Calculated properties

Formula & Symmetry & Theory & 11 component of the elastic stiffness tensor in Voigt notation [GPa] & 12 component of the elastic stiffness tensor in Voigt notation [GPa] & 13 component of the elastic stiffness tensor in Voigt notation [GPa] & 22 component of the elastic stiffness tensor in Voigt notation [GPa] & 23 component of the elastic stiffness tensor in Voigt notation [GPa] & 33 component of the elastic stiffness tensor in Voigt notation [GPa] \\
\hline
CuAlSnS4 & Imma & r²SCAN & 153 & 35.2 & 68.6 & 162 & 68.8 & 126 \\